formula	space group	observed	method	electrical resistivity at 300 K [μΩ cm]
tetragonal WSi2	I4/mmm	resistivity = 12.5 μΩ cm (293 K)	PBEsol with spin–orbit coupling	11.0
hexagonal Hf	P6₃/mmc	Hf (hcp, P63/mmc): resistivity = 35.1 μΩ cm (298 K)	PBEsol with spin–orbit coupling	50.0